Computed values

Crystal  Space group  Theory  Remark  Result
MnFeCl6  C2/m, monoclinic  HSE06 hybrid DFT  -  calculated direct gap Eg^dir 1.85 eV
NaTlP2O6  C2/c, monoclinic  r2SCAN meta-GGA  -  calculated direct gap Eg^dir 5.08 eV; calculated band gap with SOC 4.45 eV
C10H12N2O8S2  P-1, triclinic  r²SCAN+rVV10  -  calculated direct gap Eg^dir 3.82 eV
Ca2CoNb2O8  C2/c, monoclinic  HSE06 hybrid DFT  -  calculated direct gap Eg^dir 4.01 eV
K3Tb2ErO6  C2/m, monoclinic  HSE06 hybrid DFT  4f levels left out  calculated direct gap Eg^dir 5.64 eV
CuAl2Si2O7F2  Pnma  HSE06 hybrid DFT  -  calculated direct gap Eg^dir 4.68 eV
C14H12F3NO4  P-1, triclinic  HSE06 hybrid DFT  -  calculated direct gap Eg^dir 3.27 eV; calculated band gap with SOC 3.23 eV
HgGaAlSe4  I-4, tetragonal  r²SCAN+rVV10  -  calculated direct gap Eg^dir 1.57 eV; calculated band gap with SOC 1.45 eV
ZrHI3  Ima2, orthorhombic  HSE06 hybrid DFT  -  calculated direct gap Eg^dir 2.75 eV; calculated band gap with SOC 2.59 eV; calculated minimum vertical band gap in the presence of SOC 2.64 eV
Cs2USCl5  I4mm, tetragonal  HSE06 hybrid DFT  -  calculated direct gap Eg^dir 3.12 eV
Ba7Ca2Mn3V2O20  R-3m, rhombohedral  HSE06 hybrid DFT  -  calculated direct gap Eg^dir 3.59 eV
TlSr2AtO6  R3, rhombohedral  HSE06 hybrid DFT  -  calculated direct gap Eg^dir 2.51 eV; calculated band gap with SOC 1.38 eV; calculated minimum vertical band gap in the presence of SOC 2.24 eV
CaHoCuSe3  Cmcm, orthorhombic  HSE06 hybrid DFT  4f levels left out  calculated direct gap Eg^dir 2.11 eV
SnAs4Te7  P-3m1, trigonal  GW (G0W0@HSE06)  -  calculated direct gap Eg^dir 0.54 eV; QP renormalization factor Z_VBM 0.77; quasiparticle renormalization factor Z at the CBM 0.77
RaLa2Cr2O7  I4/mmm, tetragonal  r²SCAN+U  -  calculated direct gap Eg^dir 2.61 eV; calculated band gap with SOC 2.55 eV
BaAg2SiTe2S2  C2, monoclinic  HSE06 hybrid DFT  -  calculated direct gap Eg^dir 1.31 eV; calculated band gap with SOC 1.31 eV; calculated minimum vertical band gap in the presence of SOC 1.31 eV